Computed values

Compound; System; Method; Mean Born effective charge of Ta [e]; Mean Born effective charge of Hf [e]; Mean Born effective charge of Mg [e]; Mean Born effective charge of O [e]
Mg-Ta co-doped m-HfO2 (P21/c), 3.12 cat% Mg and 6.25 cat% Ta; zero stress, one Hf29Ta2MgO64 special quasirandom structure (SQS); r2SCAN+rVV10; 6.17; 5.15; 2.38; -2.56